At the MACE-MPA-0 (machine-learned potential) level, Ge5SSe3Te [I4mm] shows a formation energy per atom of -0.2 eV atom⁻¹.
According to r²SCAN, Cs2CdSi [Cmcm, no. 63] (remark: doubtful: it includes the strain energy of another functional's geometry) has a formation energy per atom of -0.1 eV atom⁻¹.